Computed values

DD-r²SCAN predicts that the fluorine–yttrium complex (F_i–Y_Hf) in monoclinic HfO2 (in its lowest form at each charge) (remark: not checked against measurements) has a lowest principal value of the elastic dipole tensor for q = -2, E_F = E_VBM (positive = expansive) of 10.0 eV, an intermediate principal value of the elastic dipole tensor (positive = expansive) for charge state -2, Fermi level at the VBM of 14.0 eV and a largest elastic dipole eigenvalue at charge -2, Fermi energy at the valence-band maximum (positive if the lattice expands) of 19.5 eV.